DFT results

TlNdS2 (space group R-3m), hydrogen interstitial by HSE06 (remark: 4f levels left out) -> (+1/−1) transition level above the valence band 0.95 eV, (+1/−1) transition level below the conduction band 1.20 eV
aluminum oxide (space group R-3c), interstitial tungsten (W_i) diffusion, corundum, charge state +2, unpaired electrons: 2 by HSE06 (remark: 1 of the search's elastic bands or relaxations gave no result, which could hide a lower path) -> migration barrier along [0 0 1] 3.82 eV